Q: What does r2SCAN give for the zincblende SiGe (110) surface (5.9 Å film, hydrogen-capped)?
A: The centre-to-centre vertical distance between the film's highest and lowest atoms other than hydrogen is 3.875 Å and the shortest distance between non-H atoms is 2.389 Å.